We ran rev-vdW-DF2 on CH3CH2OH* + F* → CH3CH2O* + HF* over Rh(111) at an F precoverage of 9.9 per nm² (A = 1.01 nm²) (remark: not checked against measurements; an adsorbed state may be short-lived) and found that its reaction energy (each species adsorbed separately) is -0.44 eV.

When BH2OC(CF3)(CHC(CF3)(O))(a) → BHOC(CF3)(CHC(CF3)(O))(a) + H(a) on iridium(100) is calculated with r2SCAN+rVV10//rev-vdW-DF2 (remark: not checked against measurements; a lower, chelated state may have been missed), the reaction energy (each species adsorbed separately) is -1.53 eV.

When the reaction Al(CH3)2* + ZrF4* → Al(CH3)2F* + ZrF3* on Al-terminated D023-ZrAl3(110) is calculated with RPBE//rev-vdW-DF2 (remark: this method puts whole depositions too far uphill), the reaction energy (each species adsorbed separately) is 0.29 eV.